Simulation summary

## HfZrN2(11-20) surface in P-6m2, 6.3 Å thick film
GGA-PBE results
surface energy: 2.39 J/m2

## wurtzite CdS(11-20) surface in P6_3mc, 8.2 Å thick film
Stillinger-Weber (force field) results
surface energy: 0.92 J/m2

## ZrTi5N6(010) surface in C2/m, 9.2 Å thick film
r2SCAN+rVV10 results
remark: doubtful: it includes the strain energy of another functional's geometry
surface energy: 3.21 J/m2

## hcp Ru(0001) surface in P6_3/mmc, 4.3 Å thick film
GGA-PBE results
surface energy: 2.56 J/m2